Simulation summary

Within LAK, cubic SnPb intermetallic [Fm-3m] (remark: doubtful) is found to have an avg. Fermi velocity vF of 13.76 10⁵ m/s.